Cd2ZnS3 (cadmium zinc sulfide) [P3m1, #156], Mg_Cd (site 1 of 2), site fraction 1/8 by DFT (PBE) → substitution energy -1.6 eV